DFT results

* Rh10GeAs4 in R-3m: r2SCAN meta-GGA mean Bader basin volume V_Bader of Rh 16.6 Å³, mean Bader basin volume V_Bader of Ge 12.0 Å³, mean Bader basin volume V_Bader of As 13.2 Å³
* BaCa3Pd in Cm: r2SCAN meta-GGA mean Bader basin volume V_Bader of Ba 45.6 Å³, mean Bader basin volume V_Bader of Ca 29.8 Å³, mean Bader basin volume V_Bader of Pd 65.1 Å³
* Mg2ZnF6 in Pnnm: r2SCAN meta-GGA mean Bader basin volume V_Bader of Mg 4.6 Å³, mean Bader basin volume V_Bader of Zn 8.6 Å³, mean Bader basin volume V_Bader of F 14.3 Å³
* Na3LiPu2Se6 in C2/m: r2SCAN+rVV10 mean Bader basin volume V_Bader of Na 9.5 Å³, mean Bader basin volume V_Bader of Li 4.2 Å³, mean Bader basin volume V_Bader of Pu 19.8 Å³, mean Bader basin volume V_Bader of Se 37.6 Å³
* Ba2VO4 in P21/c: r2SCAN+U mean Bader basin volume V_Bader of Ba 24.1 Å³, mean Bader basin volume V_Bader of V 8.3 Å³, mean Bader basin volume V_Bader of O 16.2 Å³
* Mg2GaVN4 in Pmn21: r2SCAN meta-GGA mean Bader basin volume V_Bader of Mg 5.2 Å³, mean Bader basin volume V_Bader of Ga 9.6 Å³, mean Bader basin volume V_Bader of V 7.8 Å³, mean Bader basin volume V_Bader of N 16.7 Å³
* ZrRhIrGa in I-4m2: r2SCAN meta-GGA mean Bader basin volume V_Bader of Zr 11.8 Å³, mean Bader basin volume V_Bader of Rh 17.5 Å³, mean Bader basin volume V_Bader of Ir 20.7 Å³, mean Bader basin volume V_Bader of Ga 12.6 Å³
* BaLaRh2N2 in P-4m2: r2SCAN meta-GGA mean Bader basin volume V_Bader of Ba 25.1 Å³, mean Bader basin volume V_Bader of La 19.9 Å³, mean Bader basin volume V_Bader of Rh 23.3 Å³, mean Bader basin volume V_Bader of N 12.3 Å³